DFT results

- Bi2Te2S (0001) [R-3m]/Si (110) [Fd-3m] heterojunction, coincidence cell 2: r2SCAN+rVV10 with HSE06 band edges VBO (Bi2Te2S relative to Si) 0.00279 eV, CBO (Bi2Te2S relative to Si) -0.879 eV
- InP (110) [F-43m]/CsS (101) [Immm] heterojunction: r2SCAN+rVV10 with HSE06 band edges VBO (InP relative to CsS) 1.15 eV, CBO (InP relative to CsS) -0.170 eV
- R3c BiFeO3(11-20) on Pm-3m PbTiO3(110): r2SCAN+rVV10 with HSE06 band edges VBO (BiFeO3 relative to PbTiO3) -0.190 eV, CBO (BiFeO3 relative to PbTiO3) 0.483 eV
- CuAlO2 (01-12) [R-3m]/AlAs (110) [F-43m] heterojunction: r2SCAN+rVV10 with HSE06 band edges VBO (CuAlO2 relative to AlAs) -0.755 eV, CBO (CuAlO2 relative to AlAs) 0.762 eV
- AlSb (100) [F-43m]/SrS2 (112) [I4/mcm] heterojunction, coincidence cell 2: r2SCAN+rVV10 with HSE06 band edges VBO (AlSb relative to SrS2) 1.00 eV, CBO (AlSb relative to SrS2) 0.183 eV
- Zn3P2 (100) [P4_2/nmc]/DyNiSb (110) [F-43m] heterojunction: r2SCAN+rVV10 with HSE06 band edges (remark: 4f levels left out) VBO (Zn3P2 relative to DyNiSb) -0.273 eV, CBO (Zn3P2 relative to DyNiSb) 0.466 eV
- BeO (10-10) [P6_3mc]/CdSiAs2 (110) [I-42d] heterojunction: r2SCAN+rVV10 with HSE06 band edges VBO (BeO relative to CdSiAs2) -3.97 eV, CBO (BeO relative to CdSiAs2) 4.17 eV
- P63/mmc CuScO2(11-22) on Fd-3m Ge(100), fit 3: r2SCAN+rVV10 with HSE06 band edges VBO (CuScO2 relative to Ge) -1.67 eV, CBO (CuScO2 relative to Ge) 1.31 eV
- LiC (011) [Immm]/Mg3NF3 (100) [Pm-3m] heterojunction: r2SCAN+rVV10 with HSE06 band edges VBO (LiC relative to Mg3NF3) -0.790 eV, CBO (LiC relative to Mg3NF3) -1.63 eV
- CaTiO3 (100) [Pnma]/YAlO3 (001) [Pnma] heterojunction: r2SCAN+rVV10 with HSE06 band edges VBO (CaTiO3 relative to YAlO3) -0.134 eV, CBO (CaTiO3 relative to YAlO3) -3.56 eV
- GaF3 (01-12) [R-3c]/BAs (110) [F-43m] heterojunction: r2SCAN+rVV10 with HSE06 band edges VBO (GaF3 relative to BAs) -6.08 eV, CBO (GaF3 relative to BAs) -0.0765 eV
- BeTe (110) [F-43m]/SrZrO3 (110) [Pm-3m] heterojunction: r2SCAN+rVV10 with HSE06 band edges VBO (BeTe relative to SrZrO3) 3.11 eV, CBO (BeTe relative to SrZrO3) 0.640 eV
- IrF3 (01-12) [R-3c]/Ga2O3 (01-12) [R-3c] heterojunction: r2SCAN+rVV10 with HSE06 band edges VBO (IrF3 relative to Ga2O3) 2.26 eV, CBO (IrF3 relative to Ga2O3) 0.852 eV
- F-43m TiPtGe(110) on Fd-3m Ge(110): r2SCAN+rVV10 with HSE06 band edges VBO (TiPtGe relative to Ge) 0.0516 eV, CBO (TiPtGe relative to Ge) 0.885 eV
- AlSb (111)B [F-43m]/MoSe2 (0001) [P6_3/mmc] heterojunction: r2SCAN+rVV10 with HSE06 band edges VBO (AlSb relative to MoSe2) 0.910 eV, CBO (AlSb relative to MoSe2) 1.06 eV
- ZrGeO4 (001) [I4_1/a]/SrTe (100) [Fm-3m] heterojunction: r2SCAN+rVV10 with HSE06 band edges VBO (ZrGeO4 relative to SrTe) -3.70 eV, CBO (ZrGeO4 relative to SrTe) -0.0760 eV
- Mg2Si (111) [Fm-3m]/BaO (100) [Fm-3m] heterojunction: r2SCAN+rVV10 with HSE06 band edges VBO (Mg2Si relative to BaO) 2.89 eV, CBO (Mg2Si relative to BaO) 0.203 eV
- CaSe (100) [Fm-3m]/AlN (10-10) [P6_3mc] heterojunction: r2SCAN+rVV10 with HSE06 band edges VBO (CaSe relative to AlN) 0.915 eV, CBO (CaSe relative to AlN) -1.88 eV
- R-3m RbYS2(10-14) on P-4m2 Si3Ge(210) [diamond structure (310)]: r2SCAN+rVV10 with HSE06 band edges VBO (RbYS2 relative to Si3Ge) -1.47 eV, CBO (RbYS2 relative to Si3Ge) 0.929 eV
- AgCoO2 (0001) [P6_3/mmc]/MgB9N (0001) [R-3m] heterojunction: r2SCAN+rVV10 with HSE06 band edges VBO (AgCoO2 relative to MgB9N) -0.846 eV, CBO (AgCoO2 relative to MgB9N) -0.404 eV
- GaAs (110) [F-43m]/GdTaO4 (001) [P2/c] heterojunction: r2SCAN+rVV10 with HSE06 band edges (remark: 4f levels left out) VBO (GaAs relative to GdTaO4) 3.87 eV, CBO (GaAs relative to GdTaO4) -0.427 eV
- YVO4 (100) [I4_1/amd]/RbHoS2 (0001) [R-3m] heterojunction: r2SCAN+rVV10 with HSE06 band edges (remark: 4f levels left out) VBO (YVO4 relative to RbHoS2) -3.85 eV, CBO (YVO4 relative to RbHoS2) -2.56 eV
- KCl (110) [Fm-3m]/Ga2AsP (112) [P-4m2] [zincblende (110)] heterojunction: r2SCAN+rVV10 with HSE06 band edges VBO (KCl relative to Ga2AsP) -2.97 eV, CBO (KCl relative to Ga2AsP) 1.87 eV
- CaF2 (111) [Fm-3m]/KAs (010) [P2_12_12_1] heterojunction: r2SCAN+rVV10 with HSE06 band edges VBO (CaF2 relative to KAs) -6.98 eV, CBO (CaF2 relative to KAs) 1.16 eV